DFT results

formula  case  method  remark  result
AlI3 adsorbed on Al-terminated θ-CuAl2(001) precovered with 3.8 (Cp) per nm²  1.83 nm² cell  r²SCAN+rVV10//rev-vdW-DF2  the same calculation in rev-vdW-DF2 missed its lab check on clean surfaces; the surface itself rearranges; an adsorbed state may be short-lived; the search may have missed a lower arrangement of the layer; the clean surface's cell may differ in width; it binds differently on the clean surface  change in adsorption energy from the clean surface (positive if weaker) 0.57 eV
a-Al2O3 between two W(110) contacts (6.2 extra O/nm²)  O atom (bonded to 2 Al at 1.79 to 1.93 Å and 2 W at 2.25 to 2.27 Å; 1.9 Å into the amorphous Al2O3 from the electrode's outer plane) in a stack  r²SCAN ΔSCF  atoms' shifts narrowly missed their lab check; one small model of the interface; the stack has a lower, rebuilt form; the shift's zero is unsure by a few tenths of an eV  core-level O 1s binding-energy shift (relative to the mean line 3 to 5.5 Å from the metal in the amorphous Al2O3) -0.93 eV
the gas-phase dissociative electron attachment e⁻ + SbCl2(NHMe) → SbCl(NHMe)⁻ + Cl  -  r²SCAN-D4//ωB97X-D3(BJ)  not checked against measurements  thermochemical threshold energy at 0 K 2.11 eV
gas-phase dissociative ionization e⁻ + dmamp → CH2NMe2 + Me2CO⁺ + 2 e⁻  parent molecule: 1-dimethylamino-2-methyl-2-propoxyl radical  B2GP-PLYP-D3(BJ)//ωB97X-D3(BJ)  not checked against measurements  thermochemical threshold energy at 0 K 9.18 eV
tetragonal (P42/nmc) ZrO2 with N on 3.12% of the anion sites and compensating vacancies on 1.56% of the O sites  clamped to the polar phase's (001) plane at +2% biaxial strain, in its own lowest orientation, Zr32O61N2 cell  DFT-LDA  not checked against measurements; the tetragonal cell is distorted, and is tetragonal only on average  calculated band gap (counting any defect levels) 3.3 eV
Mo(110) (clean surface)  full inhibitor layer of hexanethiol (bound by HexSH → C6H13* + S* + ½ H2), 1.54 nm² cell, 2.6 molecules per nm²  RPBE//r²SCAN+rVV10  r2SCAN+rVV10 missed its lab check on layers' densities and losses; the first product reacted further; this form may be reached only by further steps  mean reaction energy per molecule -2.43 eV; reaction energy of putting back the most weakly held molecule -2.24 eV
H-occupied O vacancy in amorphous In-Ga oxide with In:Ga = 3:1  mean over 9 sites with 3 In + 1 Ga around the site  HSE06 hybrid DFT  a learned potential made the glass; not checked against measurements; in r2SCAN it would probably ionise first at some sites  lowest single-hop barrier (charge +1, from H on metal to a hydroxyl) 1.18 eV
reaction W((CH3)3CN)2(N(CH3)2)2* → W((CH3)3CN)2(CH3NCH2)(N(CH3)2)* + H* on Si-terminated tetragonal WSi2(112)  -  rev-vdW-DF2  -  C-H distance in the transition state (breaking bond) 1.54 Å; magnitude of the transition state's imaginary frequency (rigid slab) 857 cm-1; net Bader charge on the adsorbate in the transition state -0.90 e; zero-point correction to the forward barrier -0.20 eV
gas-phase dissociative ionization e⁻ + SiF3(SMe) → SiF2(SMe)⁺ + F + 2 e⁻  -  r²SCAN-D4//ωB97X-D3(BJ)  not checked against measurements  thermochemical threshold energy at 0 K 14.32 eV
clean Si0.5Ge0.5(001)-(2×1) surface  reaction BH3(g) → BH2* + H* (dissociative adsorption) at the two atoms of one dimer (bare Si and bare Si), 2.46 nm² cell  r²SCAN+rVV10  one random arrangement of the alloy  zero-point correction to the activation barrier (from the adsorbed state) -0.05 eV; zero-point correction to the transition-state energy (relative to the separated reactants) 0.05 eV; zero-point correction to the adsorption energy before reaction 0.10 eV; zero-point correction to the reaction energy (from the separated reactants to the product) 0.07 eV
H_i in a-In-Ga-Zn-O (In:Ga:Zn = 1:2:1)  charge +1, as a hydroxyl whose O is bonded to Zn at 2.03 Å, In at 2.14 Å, In at 2.44 Å, with the next O 2.09 Å from H  r2SCAN meta-GGA  a learned potential made the glass; this method's wavenumbers just missed their lab check  harmonic O-H stretch wavenumber 3611 cm-1; O-H bond length 0.973 Å; Bader charge of H 0.59 e
aqueous conversion of [Ta(C5H7O2)(OH)4] (octahedral, singlet, ligand bound by 2 carbonyl O) to [Ta(C5H7O2)(OH)4(H2O)] (pentagonal bipyramidal, singlet, ligand bound by 2 carbonyl O)  balanced by liquid water; ligand, in any protonation state: acetylacetonate  ωB97M-V/SMD//B3LYP-D4 with no outer waters  not checked against measurements  standard Gibbs energy change at 25 °C 34.5 kJ/mol
C2H4* on Al/Ni-terminated NiAl(110)  -  detailed balance with unit sticking on optB88-vdW//rev-vdW-DF2  the same calculation in rev-vdW-DF2 missed its lab check on binding energies  log10 of the desorption rate constant in s⁻¹ (200 °C) 12.0; log10 of the desorption rate constant in s⁻¹ (300 °C) 12.6; log10 of the desorption rate constant in s⁻¹ (400 °C) 13.0
(benzene)(1,3-cyclohexadiene)ruthenium adsorbed on 4H-SiC(0001), with one OH on each top Si atom  coverage 1.02 per nm², intact  ωB97M-V//r²SCAN+rVV10  not checked against measurements; an idealized termination  adsorption energy (negative if bound) -0.72 eV
reaction Rh(C2H4)2(acac)(g) + 18 O3(g) → Rh(s) + 9 CO2(g) + 11/2 H2(g) + 18 O2(g) + 2 H2O(g)  acac: acetylacetonate  CCSD(T) with measured sublimation enthalpies  -  reaction enthalpy at 298 K -65.95 eV
PtSi thermal ALD (Pt(CH3)2(CO)2 → SiHCl3 → H2 pulse sequence) on PtSi(011) (Si-terminated, b < a < c)  doses: 10 Pa for 2 s then 100 Pa for 10 s then 100 Pa for 10 s, with 5 s purges  a mean-field microkinetic model on rev-vdW-DF2 (worse than guessing on published processes)  this model missed its lab check; growth from the precursor alone may be false; the model has no sink for the precursor's carbon, so any that stays limits growth; saturation is unsure, as dense layers rebuild the surface; no growth of PtSi, with solid C favoured; that may be false, as this functional puts deposition too far uphill; not yet steady  net Pt growth per cycle (200 °C) 0.011 atoms/nm²; net Si growth per cycle (200 °C) 0.00 atoms/nm²
N on O's site in amorphous In-Ga oxide (In:Ga = 1:1)  at an O site originally bonded to Ga at 1.83 Å, In at 2.11 Å, In at 2.16 Å  r2SCAN meta-GGA  a learned potential made the glass; not checked against measurements, and a related check on crystals missed; a single hole may be bound too weakly; one site in one model  effective correlation energy U 0.35 eV
amorphous In-Ga-Zn oxide (In:Ga:Zn = 2:1:1)  O atom (bonded to 3 In and 1 Zn; 3.30 Å from the defect) at an O vacancy (charge +2; the missing O was bonded to 1 In, 1 Ga and 2 Zn; nearest metals Zn at 1.9 Å, Ga at 2.0 Å, In at 2.0 Å, Zn at 2.7 Å and Zn at 3.7 Å)  HSE06 on r²SCAN geometries  such values missed their lab check; a learned potential made the glass; includes a lasting rearrangement of the glass  quadrupole coupling C_Q of ¹⁷O 1.89 MHz
amorphous HfO2 film surface with an areal OH density of 6.7/nm²  reaction [C4H9S]* + Hf(OtBu)4 → OtBu* + [C4H9S]Hf(OtBu)3 (Hf(OtBu)4 = tetrakis(tert-butoxo)hafnium) at a full inhibitor layer of butanethiol (bound by BuSH + OH* → C4H9S* + H2O; 3.3 per nm²), 1.19 nm² cell  optB88-vdW//r²SCAN+rVV10  not checked against measurements; crowded by its periodic images; from a constrained structure, not a true saddle; one patch of a glass that a learned potential made  activation barrier (from the adsorbed state) 1.98 eV
second saddle point along the reaction path for Ga–Sb bond rupture by H3PO4 in water-solvated Ga(OH)2(H2O)-SbH2 (cluster model for GaSb)  3 further explicit waters, etchant at 1 mol/L, a path on which the metal first binds the new group; at this point: 2 H transfers  B3LYP-D4/C-PCM  -  Ga-Sb distance (bond to the leaving group) 2.616 Å; magnitude of the imaginary frequency 846 cm-1
TiN(111) with a full monolayer of O at the next-layer N lattice sites and 1/3 ML H bonded to O  reaction O-H* + MoOF4 → O-MoOF3* + HF, 0.93 nm² cell  RPBE//r²SCAN+rVV10  r2SCAN+rVV10 missed its lab check on barriers; crowded by its periodic images; the adsorbed molecule is an ion  activation barrier (from the adsorbed state) 0.62 eV
gold cluster containing 2 atoms, supported on copper(111)  unreacted with the surface  r²SCAN+rVV10  this method missed its lab check  energy of the heaped or upright form less the flat-lying form 1.69 eV
tetragonal ZrO2  Ir_Zr, with the pure elements as reservoirs  r²SCAN with HSE06 band edges  not checked against measurements  formation energy with Fermi level in mid gap 10.34 eV; most stable charge with Fermi level in mid gap 0.00 e
gaseous AlCl(NHtBu)⁺  singlet, rearranged, cation of: (tert-butylamido)chloroaluminium  ωB97X-D3(BJ)  -  zero-point energy 3.824 eV
bare W(110) slab  C atom (in C3H9Si; bonded to 3 H and Si) of the adsorbed product of the step SiMe3(NMe2) → SiMe3* + NMe2*, coverage 0.88 per nm²  RPBE ΔSCF on r²SCAN+rVV10 geometries  its lab check passed, but had no case like this; the product may have lower forms  core-level C 1s binding energy (from the Fermi level, calibrated to one measured line) 283.91 eV
polar o-Hf0.5Zr0.5O2 with 3.12% of the cations replaced by Mg and 1.56% of the O sites left vacant as compensation  (111) film at -2% biaxial strain, one quasi-random Zr16Hf15MgO63 cell  r²SCAN+rVV10  -  effective coordination number of Mg 5.5; mean bond length of Mg 2.081 Å; effective coordination number of Hf 6.7; mean bond length of Hf 2.115 Å; effective coordination number of Zr 6.7; mean bond length of Zr 2.130 Å
SiH2Cl adsorbed on Si-terminated NiSi2(111)  -  r²SCAN+rVV10//rev-vdW-DF2  the same calculation in rev-vdW-DF2 missed its lab check  formation energy (against SiH4(g), HCl(g) and H2(g)) -1.64 eV
Rh(001)/P4mm-PbTiO3(001)/Rh(001) junction in short circuit  17 cation planes thick, ending in PbO, fcc Rh strained to fit the film, abrupt single-domain model  RPBE on r²SCAN+rVV10 geometries  not checked against measurements  out-of-plane electric field in the film (negative if it opposes the polarization) -0.7 MV/cm
gas-phase reaction Nb(vinyl)F4 → NbF4 + vinyl  -  ωB97M(2)//PBE0-D3(BJ)  not checked against measurements  bond dissociation enthalpy at 298 K 271.1 kJ/mol
(Ca, Si)-codoped w-AlN with Ca on 16.7% and Si on 16.7% of cation sites  stress-free, one quasi-random Al32Ca8Si8N48 cell, lowest unconstrained path found for polarization reversal in 48 formula units  r2SCAN meta-GGA  not checked against measurements  switching barrier 62.7 meV per formula unit
a-TiO2  reaction Ti-O + NH3 → Ti-NH2 + H-O of one molecule with one Ti-O bond, at one 1.78 Å bond picked for a low transition state, with the attacked Ti bonded to 5 O, and the leaving O to 2 Ti at an angle of 131° to the bond, in the product  r²SCAN+rVV10  a learned potential made the glass; other bonds change too; the attacked bond doesn't fully break  distance from the attacked Ti to the leaving O 1.97 Å; distance from the attacked Ti to the molecule's N 2.02 Å; distance from the molecule's N to the transferred H 3.55 Å; distance from the leaving O to the transferred H 1.00 Å
polar o-HfO2 with 3.12% of the cations replaced by Sr and 1.56% of the O sites left vacant as compensation  (001) film at -3% biaxial strain, one quasi-random Hf31SrO63 cell, uniform polarization reversal with the polar and spacer layers swapping roles  r²SCAN+rVV10  -  volume per cation site (at the transition state) 32.02 Å³; calculated band gap (at the transition state) 4.4 eV